Simulation summary

DFT-LDA gives Zr₄SnC₂Sb [P6̄m2] a density of states within about 0.2 eV of the Fermi level of 0.492 states/eV per atom.
DFT (PBEsol) predicts that RuRh2Ag [P3m1] (on the lattice of RuCo2Ag) has a density of states within about 0.2 eV of the Fermi level of 1.163 states/eV per atom and a mean Fermi velocity of 3.467 10⁵ m/s.
PBEsol+D3 predicts that Sr₂Sb₂O₂S₃ [C2/m] (remark: without LO-TO splitting) has a highest zone-center phonon frequency of 612 cm-1.
DFT (PBEsol) gives Pb₆S₅ [C2/m] (-1% equibiaxial strain in (001)) a volume of 26.5 Å³/atom.
DFT (r2SCAN) gives Rb₂Li₂CaZnSe₄ [C222] ([010], [001] shear strain component = +1.12%) an energy relative to the unstrained cell of 0.064 meV/atom and a shear stress of 0.066 GPa.
HSE12 predicts that LaPtSbO6 [P312] (+1.6% biaxial strain in the (0001) plane) has a calculated smallest direct gap of 4.658 eV.
PBEsol+SOC predicts that SmBi2O4Br [P4/mmm] has a calculated band gap of 0.00 eV.
DFT (r2SCAN) predicts that MgCdZn₃S₅ [R3m] has a mean electron effective mass of 0.21 m_e.
MACE-MPA-0 (machine-learned potential) predicts that TaW₄Ru [P3̄m1] has a bulk modulus of 300 GPa.
DFT-LDA gives YHOSe [P2₁/m] a mean electron effective mass of 1.46 m_e.
DFT (r2SCAN) gives rhombohedral BaBiO₃ (+2.25% biaxial (112̄0) strain at constant perpendicular cell length) (remark: doubtful: two programs disagree under PBEsol) a shortest distance from Ba to its first shell of neighbours of 2.767 Å and a longest distance from Ba to its first shell of neighbours of 2.861 Å.
hybrid DFT (HSE06) predicts that CsCu₃S₂ [C2/m] has a calculated smallest direct gap of 1.730 eV.
DFT (r2SCAN) gives Ru₂Cu₂Co [Immm] a volume of 12.6 Å³/atom.
DFT (r2SCAN) gives Mg6CuZn [I4/mmm] a resistivity from phonons at 300 K (in the basal plane) of 6.342 μΩ cm, a resistivity from phonons at 300 K (along c) of 6.424 μΩ cm, an electron-phonon coupling constant λ of 0.346 and an electrons' mean free path at 300 K of 16.01 nm.
SCAN predicts that ZrFeIrIn [F4̄3m] (in the TiFeIrIn lattice) has a net magnetic moment of 0.00 μB/atom.
DFT (PBEsol) predicts that In₂ZnZrN₄ [Pm] has a calculated band gap of 0.66 eV.
MACE-MPA-0 (machine-learned potential) predicts that Cu₇Co [Fm3̄m] (remark: not the ground state) has a volume of 11.9 Å³/atom.
PET-OMat-S (machine-learned potential) gives Ru₂PdAl₂ [Fmm2] a highest zone-centre vibration of the computed cell of 346.8 cm⁻¹.
DFT (PBEsol) predicts that CsRbAu₂I₂F₄ [Cm] (remark: doubtful) has a calculated smallest direct gap of 0.715 eV.
HSEsol gives Mg3CdSSeTe2 [Cm] (at 1 GPa) a calculated smallest direct gap of 2.318 eV.
MACE-MPA-0 (machine-learned potential) predicts that Zr2AlSi2 [Immm] has a bulk modulus of 135 GPa.
DFT (PBEsol) predicts that Ca₂AsF [Pmmn] has a mean electron effective mass of 0.27 m_e.
hybrid DFT (HSE06) predicts that InGa₂Al₃Sb₆ [P3m1] (1 GPa) (remark: without LO-TO splitting) has a highest zone-center phonon frequency of 339 cm-1.
PBE0 gives Sr₂HfS₄ [I4/mmm] (in the Ba₂HfS₄ lattice) a calculated smallest direct gap of 2.566 eV.